BFe$_4$Ga$_2$ [I4/mcm, #140]; r²SCAN; mean surface energy of the equilibrium morphology: 1.79 J m⁻²; area fraction of the dominant facet family in the Wulff shape: 37 %; flatness of the crystal's equilibrium form: 1; equilibrium crystal shape (ECS) elongation: 1.16; Wulff shape sphericity Ψ: 0.94; formation energy of a 5-nanometer particle: 0.018 eV per atom
Ti7Ta2Sn2C6As2 [P2/m]; r²SCAN; mean surface energy of the equilibrium morphology: 0.53 J m⁻²; area fraction of the dominant facet family in the Wulff shape: 79 %; flatness of the crystal's equilibrium form: 6.83; equilibrium crystal shape (ECS) elongation: 1.04; Wulff shape sphericity Ψ: 0.52; formation energy of a 5-nanometer particle: -0.724 eV per atom
As$_{10}$Cs$_3$Ga$_{13}$ [R$\bar{3}$, #148]; r²SCAN+rVV10; mean surface energy of the equilibrium morphology: 0.67 J m⁻²; area fraction of the dominant facet family in the Wulff shape: 27 %; flatness of the crystal's equilibrium form: 1; equilibrium crystal shape (ECS) elongation: 1.08; Wulff shape sphericity Ψ: 0.95; formation energy of a 5-nanometer particle: -0.304 eV per atom
LiO$_2$Ta [P6$_3$/mmc, #194]; r²SCAN; mean surface energy of the equilibrium morphology: 1.63 J m⁻²; area fraction of the dominant facet family in the Wulff shape: 40 %; flatness of the crystal's equilibrium form: 1.51; equilibrium crystal shape (ECS) elongation: 1; Wulff shape sphericity Ψ: 0.87; formation energy of a 5-nanometer particle: -2.459 eV per atom